Simulation summary

According to r2SCAN, Rh3PtH in Pm-3m (remark: the magnetic order is undecided) has a total magnetic moment per atom of 0.00 μB/atom.